an O vacancy with added NH near the interface of amorphous SiO2 on amorphous InGaZnO4, 1.6 Å into the amorphous SiO2 from interface 1 by HSE06 (remark: one site in one model; a nearby site is lower; a lower state of another sort isn't counted; the passivant doesn't stay bonded at the defect; not checked against measurements) → EB vs. free NH radical, positive if bound, constant charge +1 5.26 eV
O vacancy with added NH near the interface of amorphous HfO2 on amorphous SiO2, 0.3 Å into the amorphous HfO2 from interface 1 by r2SCAN (remark: one site in one model; a lower structure may be missing; not checked against measurements) → EB vs. free NH radical, positive if bound, constant charge +2 1.98 eV, E_bind(NH) (relative to the isolated radical, Fermi energy at the VBM of amorphous HfO2, positive if exothermic) 1.98 eV, binding energy of NH relative to the free radical (Fermi energy at the centre of the band gap of amorphous HfO2, positive if favourable) 5.94 eV
an O vacancy with added NH near the interface of amorphous HfO2 on amorphous In2O3, 0.0 Å into the amorphous HfO2 from interface 1 by HSE06 (remark: one site in one model; a lower state of another sort isn't counted; a lower structure may be missing; the passivant doesn't stay bonded at the defect; the defect moves or rebonds away from this site; its depth differs with its charge; not checked against measurements) → binding energy of NH relative to the free radical (Fermi energy at the centre of the band gap of amorphous In2O3, positive if favourable) 4.45 eV
an O vacancy with added NH near the interface of amorphous La2O3 on amorphous SiO2, 1.8 Å into the amorphous La2O3 from interface 1 by r2SCAN (remark: one site in one model; a nearby site is lower; a lower state of another sort isn't counted; not checked against measurements) → EB vs. free NH radical, positive if bound, constant charge +1 3.69 eV
As vacancy with added NH near the interface of Al2O3 on As-terminated In0.5Ga0.5As(001), 1.1 Å into the In0.5Ga0.5As from interface 1, the upper As-terminated (001) face of In0.5Ga0.5As against Al2O3 by HISS (remark: one site in one model; includes a wider rearrangement of the stack; not checked against measurements) → EB vs. free NH radical, positive if bound, constant charge 0 4.49 eV, EB vs. free NH radical, positive if bound, constant charge -1 5.20 eV
regular Si-Si bond with added NH near the interface of Si4O5N2 on Si(001), 0.1 Å into the amorphous Si4O5N2 from interface 2 by HISS (remark: one site in one model; a lower state of another sort isn't counted; a lower structure may be missing; the passivant doesn't stay bonded at the defect; the defect moves or rebonds away from this site; not checked against measurements) → EB vs. free NH radical, positive if bound, constant charge 0 4.81 eV, NH removal energy to a free NH radical with EF at the silicon valence-band maximum 4.81 eV, Eb relative to an isolated NH radical (positive if bound), EF at midgap of Si 4.81 eV, energy to remove the bound NH as a free radical, with EF at the CBM of Si 4.81 eV
regular Si-Si bond with added NH near the interface of SiO2 on Si0.75Ge0.25(001) strained to Si, 1.6 Å into the Si0.75Ge0.25 from interface 1 by HISS (remark: one site in one model; a lower structure may be missing; not checked against measurements) → EB vs. free NH radical, positive if bound, constant charge 0 4.70 eV, energy released on binding a free NH radical, EF at the VBM of Si0.75Ge0.25 4.70 eV, energy to remove the bound NH as a free radical, with EF at mid-gap of Si0.75Ge0.25 4.70 eV, Eb (positive = bound) vs. free NH radical, EF = E_CBM of Si0.75Ge0.25 4.70 eV